We ran r2SCAN+rVV10 on CuI [C2/m] and found that its G-modulus is 9 GPa and its modulus of elasticity in tension is 23 GPa. We ran DFT (r2SCAN) on TiPdSn [P63mc] and found that its G-modulus is 52 GPa and its modulus of elasticity in tension is 136 GPa. We ran DFT (r2SCAN) on Ti5Ge2N8 [R-3m] and found that its G-modulus is 97 GPa and its modulus of elasticity in tension is 232 GPa. We ran DFT (r2SCAN) on MnAg3 [Pm-3m] and found that its G-modulus is 32 GPa and its modulus of elasticity in tension is 86 GPa.